Calculated properties

| crystal | space group | case | theory | remark | result |
|---|---|---|---|---|---|
| Si(100)-(2×1) bearing one H and one OH per dimer, with the OH groups lined up along one side of the row | - | etch step (*Si)2(*SiH)Si(OH) + HCl(g) → (*Si)(*SiH)SiCl(OH) + *SiH (HCl breaking the Si-Si back bond), periodic surface cell, 1.18 nm² in area | r2SCAN+rVV10 | - | bond distance of the new Si–Cl bond in the final state 2.08 angstrom; bond distance of the new Si–H bond in the final state 1.49 angstrom |
| adsorbed C2H2 on the NH-terminated TiN(111) surface, with NH groups occupying all of the next N positions | - | associative (non-dissociative) adsorption at 1.08 nm⁻² | r2SCAN+rVV10 | an idealized termination | surface deformation energy 3.19 eV; E(adsorbate in adsorbed geometry) − E(relaxed free adsorbate) 2.79 eV; adsorbate-surface interaction energy relative to the deformed fragments -6.54 eV; nonlocal vdW term of the adsorption energy -0.24 eV; change in zero-point energy upon adsorption 0.20 eV; maximum harmonic frequency of the adsorbate 3150 1/cm |
| a-GaZnO (Ga:Zn = 1:5) | - | Ga atom (neighbours O at 1.83, 1.86, 1.87 and 1.97 Å; nearest metal Zn at 2.99 Å; 4.58 Å from the defect) at an O vacancy (charge +1; the missing O was bonded to 1 Ga and 2 Zn; nearest metals Ga at 1.8 Å, Zn at 1.8 Å, Zn at 1.8 Å, Zn at 3.1 Å and Zn at 3.4 Å) | HSE06 on r2SCAN geometries | a learned potential made the glass; this form is never the stable one in HSE06 | spin-up minus spin-down s-electron count in the atomic PAW sphere 0.005 electrons; p-electron spin moment of the atom within its PAW sphere 0.006 electrons; on-site d spin population (PAW sphere) 0.001 electrons |
| interfacial O at coincident Ru(0001)/3C-SiC(111) (Si-terminated) | - | Γ = 1/0.76 atoms/nm², 4:3 interface supercell, twisted by 30°, SiC lattice strained 1.4% and 1.4% | r2SCAN | this method missed its lab check; an idealized interface, with no sites tried inside the SiC; includes a transfer of charge that parted faces wouldn't have | change in ideal work of separation per segregant atom, Rice-Wang thermodynamic model, segregant on the SiC fracture surface (negative if embrittling) -2.15 eV; change in Griffith work of interfacial separation due to the solute, per unit area, solute on the SiC free surface after cleavage -0.45 J m-2 |
| protonolysis reaction WCl5(g) + HI(g) → WCl4I(g) + HCl(g) | - | - | r2SCAN-D4//ωB97X-D3(BJ) | the same calculation in ωB97M-V missed its lab check on transition metals' reaction enthalpies; strong spin-orbit coupling is left out | enthalpy change of the reaction at 298 K -1.5 kJ mol⁻¹ |
| Si2H6* dissociation to 2 SiH3* on Rh(111) pre-covered with 4.0 Cl atoms/nm² | - | slab area 1.01 × 10⁻¹⁴ cm² per cell | harmonic transition-state theory on optB88-vdW//rev-vdW-DF2 | the same calculation in rev-vdW-DF2 missed its lab check on clean surfaces' barriers; it may split as it lands; the path may rise further; only an estimate, as no saddle converged; further bonds break past the saddle | log10 of the forward rate constant in s⁻¹ at 200 °C 11.4; log10 of the forward rate constant in s⁻¹ at 300 °C 11.5; log10 of the forward rate constant in s⁻¹ at 400 °C 11.6 |
| theta-Al2O3 | C2/m | missing O atom, charge -1, spin 1/2, on the O site with 3 Al at a mean 1.79 Å, about Cs symmetry, nucleus: O with 4 Al at 1.79 to 2.07 Å, 2.07 Å from the atom with the most spin, mean of 2 alike | DD-PBE0 on HSE06 geometries | - | isotropic hyperfine parameter a for ¹⁷O -43.6 MHz; ¹⁷O anisotropic hfi parameter (A∥ − a)/2 -3.50 MHz; ¹⁷O quadrupole coupling constant -1.17 MHz; atomic spin population (Voronoi partitioning) 0.032 electrons |
| the gas-phase dissociative electron attachment e⁻ + NiCl2(NH3) → NiCl(NH3)⁻ + Cl | - | - | ωB97M-V//ωB97X-D3(BJ) | not checked against measurements; a ground state's spin is unsure; spin-contaminated | thermochemical reaction threshold ΔE(0 K) 3.06 eV |